First-principles data

r2SCAN+rVV10 predicts that the band of the Si-O stretch of OH bonded to Si (mixed with the motion of the slab's own bonds; bend of OH bonded to Si; 2 modes per cell) at the reacting site after the step O-H* + SiH2I2 → O-SiH2I* + HI on OH-terminated α-cristobalite SiO2(101) with 4.9 single Si-OH groups per nm² (1.6 nm² cell) (remark: the product may have lower forms) has an average bond length for the stretching mode of 1.626 angstrom, a bond-parallel Cartesian force constant k∥ between the two bonded atoms of 26.9 eV/Å² and a share of the assigned vibration in the band of 52 %. r2SCAN+rVV10 predicts that the band of the Si-H stretch of SiH bonded to three Si (2 modes per cell) at the reacting site before the step AsH3(g) → AsH2* + H* (at two bonded surface atoms (bare Si and bare Si)) on Si(110) covered with hydrogen except at the reacting site (1.3 nm² cell) has an average bond length for the stretching mode of 1.496 angstrom and a bond-parallel Cartesian force constant k∥ between the two bonded atoms of 15.7 eV/Å².